formula; space group; functional; result
Au1 I6 Pu1; P-1; r²SCAN+rVV10; mean electron effective mass 0.70 m_e
Ga2 Mg1 Zn4; P-1; r²SCAN; "absorption of a small sphere in water (400 to 700 nm) 6.2 μm²/μm³; absorption of a small sphere in water (700 to 1350 nm) 2.1 μm²/μm³"
C2 Ga2 Nb3 V1; P3m1; r²SCAN; "log moment slope with log volume 18.6; hydrostatic bulk modulus 183 GPa"
SrCrO4; I41/amd; r²SCAN shifted to the HSE06 gap; "onset of direct absorption at 1 per μm 4.05 eV; theoretical onset above band gap 0.18 eV; onset of direct absorption at 10 per μm 4.36 eV; direct absorption at 589 nm 0.00 per μm; efficiency of an ideal solar cell 0.5 μm thick by direct absorption 0.0 %"